ScBr3 (R-3), ultrathin sheet, N = 2 layers
functional: HSE12
conduction band minimum below the vacuum level: 3.53 eV

MgNi6P4 (P-6m2)
functional: r2SCAN meta-GGA
volume: 11.8 Å³/atom

ordered NaInAs0.25P0.75 (P1)
functional: HSE06 hybrid DFT
θD from elastic constants: 232.5 K

Ba3Zr2PbO9 (P-3m1)
functional: DFT-LDA
theoretical maximum gap around the Fermi energy: 2.857 eV
theoretical E_LUMO − E_HOMO: 2.857 eV

Sc2HfIn3 (P4/mmm)
functional: DFT (PBEsol)
volume: 21.2 Å³/atom

Y2Sc3InN6 (Pmmm), Cd substituting for In, 1 in 4
functional: DFT-LDA
remark: doubtful: it includes the strain energy of another functional's geometry
ΔE_sub: 1.20 eV

GaAl5P2As4 (P3m1), neutral Ga-on-Al antisite (Ga_Al) (site 4 of 5), vs. pure elements, 48 atoms/cell
functional: r2SCAN meta-GGA
ΔEf: 0.45 eV

tetragonal SrMoO4, Mo-site Ni (Ni_Mo), on 1 of 4 sublattice sites
functional: HSE06 hybrid DFT
theoretical maximum gap around the Fermi energy: 1.810 eV
theoretical E_LUMO − E_HOMO: 1.810 eV
net μ_spin per cell: 4 μ_B
max. atomic spin moment ms: 1.204 μ_B